Calculated properties

ZnGaInO4 in R3m, neutral point defect In(Ga), 28 atoms per supercell, pure elements as reference | DFT-r2SCAN (remark: doubtful: it includes the strain energy of another functional's geometry) | formation enthalpy: 1.3 eV